LDA on r²SCAN+rVV10 geometries run on a free-standing (101) film of 4 cation layers cut from anatase (I41/amd) TiO2, 2×1 cell, with 4 H2O taken up on each face per 39 Å² cell (remark: not checked against measurements; these methods wrongly put other TiO2 phases below rutile) finished: relative energy (bulk P42/mnm rutile plus free H2O at 0 K taken as zero) = -400.3 meV per cation, parent-crystal energy referenced to the bulk P42/mnm rutile phase = -35.8 meV per cation